- FeF3 (R32), transition: Curie: r2SCAN+U fit to orders, Monte Carlo T$_{C}$ from J$_{ij}$ fitted to energies of spin configurations 365 K
- TlPbCr3Se6 (C2): r2SCAN fit to orders, Monte Carlo T$_{C}$ from J$_{ij}$ fitted to energies of spin configurations 138 K